Computed values

Q: What does r²SCAN+rVV10 give for monoclinic Al2SnCl8 (tin(II) tetrachloroaluminate) [C2/c, #15]?
A: The D_calc is 2.49 g/cm³, the ΔE vs. competing phases is 10 meV atom⁻¹ and the E_coh is 3.62 eV atom⁻¹.

When CaTiO3 (Pnma) is measured, the density is 4.01 g/cm³ (perovskite, from specific gravity).
Task: estimate the r²SCAN+rVV10 result for orthorhombic CaTiO3 [Pnma].
Answer: D_calc 4.08 g/cm³, ΔE vs. competing phases -41 meV atom⁻¹ and E_coh 6.65 eV atom⁻¹

Q: What does DFT (r2SCAN) give for orthorhombic KGaSb4 [Pnma, #62]?
A: The net spin moment is 0.00 μB per atom.

Task: estimate the the bands' velocities (r²SCAN, with PBEsol's spin-orbit correction) result for tetragonal Ta4SiB [P4/mcc, #124].
Answer: plasma energy ħω_p (r2SCAN) 3.50 eV

Q: What does DFT (r2SCAN) give for a (0001)-oriented trigonal Hf2TaMn3 surface [P-3m1, #164]?
A: The work function Φ is 3.48 eV.

Q: What does r²SCAN+rVV10 give for tetragonal GaAl4Sb5 [I-4, #82] (temperature: 300)?
A: The phonon thermal conductivity along the c axis at 300 K from r2SCAN Boltzmann transport calculations is 38.66 W/(m K).

Task: estimate the hybrid DFT (HSE06) result for tetragonal AgHg2GaS4 [I-42m, #121].
Answer: ε(0) 14.1

Task: estimate the a thermal average over PBEsol's bands (fitted to HSE06's) result for trigonal Ag2InGaO4 [P-3m1, #164] (carriers: electrons).
Answer: electron conductivity effective mass (HSE06) 0.342 mₑ

Q: What does rev-vdW-DF2 give for monoclinic Sb8S3 [P21/m, #11]?
A: The net spin moment is 0.00 μB per atom.

Q: What does r²SCAN+rVV10 give for orthorhombic SrCdSnSe4 [Ama2, #40]?
A: The bulk modulus is 34 GPa.

Task: estimate the r²SCAN+rVV10 result for a (11-2)-oriented monoclinic Sn2As2Te5 surface [Cm, #8].
Answer: specific surface energy 0.35 J/m2

Task: estimate the DFT (r2SCAN) result for KSrBAs2O8 [Cc].
Answer: formation energy -2.12 eV atom⁻¹

Task: estimate the DFT (r2SCAN) result for monoclinic SrAl4O7 (strontium dialuminate) [C2/c, #15].
Answer: first-step gravimetric water uptake from ice, relative to the starting solid 3.5 %

Task: estimate the DFT (PBEsol) result for Sr3Ni7N4 [Immm].
Answer: D_calc 5.64 g/cm³, ΔE vs. competing phases 42 meV atom⁻¹ and D(EF) 0.75 per eV per atom

Task: estimate the r²SCAN+rVV10 result for monoclinic Rh2InAs [P21, #4].
Answer: net spin moment 0.00 μB per atom

Q: What does r²SCAN+rVV10 give for a (11-22)-oriented hexagonal HfSe surface [P-6m2, #187]?
A: The specific surface energy is 1.82 J/m2.

Task: estimate the r²SCAN+rVV10 result for a (0001)-oriented trigonal Li2CeP2 surface [P-3m1, #164].
Answer: specific surface energy 0.49 J/m2

Q: What does DFT (r2SCAN) give for Cd2OSe [I-42d]?
A: The D_calc is 6.16 g/cm³, the ΔE vs. competing phases is 84 meV atom⁻¹ and the E_coh is 2.80 eV atom⁻¹.

Task: estimate the DFT (r2SCAN) result for a (100)-oriented monoclinic CsNbS5 surface [P21/c, #14].
Answer: specific surface energy 0.11 J/m2

Q: What does DFT (r2SCAN) give for hexagonal DyMgAl [P-62m, #189] (remark: 4f moments left out)?
A: The net spin moment is 0.00 μB per atom.

Task: estimate the DFT (r2SCAN) result for monoclinic Ta2NiAs [P21/m, #11].
Answer: intermediate-to-maximum principal plasma frequency ratio 0.85, integrated solar absorptance A_sol of an optically flat surface 47 %, daylight transmittance at a film thickness of 200 nm 0.00 %, plasmonic quality factor −ε1/ε2 at 555 nm 0.00, reflectance R at λ = 555 nm 49 % and polarization contrast in reflectance at 555 nm 4 points

As measured, K3Ta3O6(BO3)2 (P-62m) has a density of 5.61 g/cm³ (single crystal, measured density).
Task: estimate the DFT (r2SCAN) result for hexagonal K3Ta3O6(BO3)2 [P-62m, #189].
Answer: D_calc 5.54 g/cm³, ΔE vs. competing phases -16 meV atom⁻¹ and E_coh 6.51 eV atom⁻¹

Task: estimate the r²SCAN with the coupling to phonons result for Sm4RhIn [F-43m].
Answer: r2SCAN Sommerfeld coefficient 12.86 mJ/(mol K²)

Q: What does DFT (r2SCAN) give for a (100)-oriented tetragonal Ba4InBi4 surface [P42/nmc, #137]?
A: The work function Φ is 3.30 eV.

Q: What does Boltzmann equation in r²SCAN give for BeAl2SiN4 [Pc] (temperature: 300)?
A: The isotropic average of the lattice thermal conductivity at 300 K at the r2SCAN level is 116.5 W/(m K), the lattice thermal conductivity along the least conductive direction at 300 K (BTE, r2SCAN) is 102.35 W/(m K), the κL anisotropy (max/min) at 300 K from the r²SCAN phonon BTE is 1.24, the average phonon linewidth-to-frequency ratio at 300 K from the Boltzmann transport equation with r2SCAN is 0.22 % and the relative coherence contribution to the lattice thermal conductivity at 300 K (BTE, r2SCAN) is 0.17 %.

Task: estimate the DFT (r2SCAN) result for cubic TiTaTc2 [Fm-3m, #225].
Answer: formation energy -0.59 eV atom⁻¹

Task: estimate the r²SCAN+U with the gap of HSE06, with independent particles result for TiV2O7 [Pa-3].
Answer: extinction coefficient k of the film at 365 nm 0.01 and index of refraction of the film at 365 nm 2.63

Q: What does DFT (r2SCAN) give for monoclinic RbSH (rubidium bisulfide) [P21/m, #11]?
A: The D_calc is 2.47 g/cm³, the ΔE vs. competing phases is -151 meV atom⁻¹ and the E_coh is 2.92 eV atom⁻¹.

Task: estimate the Boltzmann equation in r²SCAN+U result for monoclinic Cu3MgFe2O8 [C2/m, #12] (temperature: 300) (remark: without scattering by electrons or spins).
Answer: orientation-averaged phonon thermal conductivity at T = 300 K from r²SCAN+U Boltzmann transport calculations 16.86 W/(m K), lowest directional κL at 300 K (r²SCAN+U) 13.48 W/(m K) and ratio of the largest to the smallest principal lattice thermal conductivity at 300 K in r2SCAN with a Hubbard U correction 1.41

Task: estimate the DFT (r2SCAN) result for monoclinic U2NiGe2 [C2/m, #12].
Answer: formation energy -0.43 eV atom⁻¹

Q: What does r²SCAN+U give for CuGeO3 [P21/c]?
A: The largest local moment is 0.71 Bohr magnetons, the magnetic polarization J is 0.00 T and the energy change from FM to the most stable non-FM ordering is -1 meV per magnetic atom.

Task: estimate the hybrid DFT (HSE06) result for CuAu-ordered copper thiogallate [P-4m2, #115].
Answer: formation energy -0.72 eV atom⁻¹